compound & case & functional & remark & relative energy ΔE (reference: AbBcA BaCcB stacking) [meV per unit cell] & interlayer distance between facing atomic planes [Å] \\
\hline
a bilayer of α-In2Se3-type Al2Te3 (fourfold side up) on α-In2Se3-type Al2Te3 (fourfold side down) midway between AbBcA BaCcB and AbBcA CbAaC stacking & sites lettered from the bottom, anions in capitals & rev-vdW-DF2 & not checked against measurements; sensitive to the choice of valence shells & 22.01 & 3.520 \\